Calculated properties

- S2SeZn3 (space group P3m1, no. 156): r2SCAN enthalpy of formation -0.9 eV/atom
- HfTaNbC3 (space group P-3m1), P-3m1 order with 33% unlike pairs: PET-OMat-S (machine-learned potential) enthalpy of formation -0.8 eV/atom
- Ge4Ni3Pt (space group P21/m, no. 11): MACE-MPA-0 (machine-learned potential) enthalpy of formation -0.3 eV/atom
- CuF12FePt2 (space group P-1, no. 2): PBE enthalpy of formation -1.5 eV/atom